First-principles data

1. Ru(acac)2(CO)2 adsorbed on Ru(0001) precovered with 7.5 O per nm², 1.59 nm² cell, acac: acetylacetonate: rev-vdW-DF2 shortest adsorbate-surface Ru-Ru bond length 2.90 Å, nearest surface Ru distance from adsorbate O 2.09 Å, nearest surface Ru distance from adsorbate C 1.94 Å, nearest surface Ru distance from adsorbate H 1.95 Å, maximum C–C bond distance in the adsorbate 1.50 Å, longest ruthenium-oxygen bond length in the adsorbate 2.14 Å
2. atomic Ru adsorbed on Al/Ru-terminated RuAl(110): rev-vdW-DF2 shortest adsorbate-surface Ru-Ru bond length 2.33 Å, nearest surface Al distance from adsorbate Ru 2.60 Å